According to LAK on r²SCAN geometries, a Zn atom (bonded to 4 O at 1.91 to 2.06 Å) in low-density amorphous structure of InGaZnO4 at 5.53 grams per cubic centimetre (defect-free quenched configuration #6) (remark: such values missed their lab check; a learned potential made the glass) has a nuclear quadrupole coupling constant C_Q of ⁶⁷Zn of -24.1 MHz.